Calculated properties

[hybrid DFT (HSE06)] Co3Ni3Cu in P63/m: density of states within about 0.4 eV of the Fermi level = 0.351 states/eV per atom, spin polarisation near the Fermi level = -41.76 %, largest spin moment on one atom = 2.186 μB
[BEEF-vdW] Fe5Al8 in #217, Sc dopant on a Fe site (12-fold site), 1 in 10: density of states within about 0.4 eV of the Fermi level = 0.615 states/eV per atom, spin polarisation near the Fermi level = -39.65 %, net spin moment of the cell = 13.01 μB, largest spin moment on one atom = 1.985 μB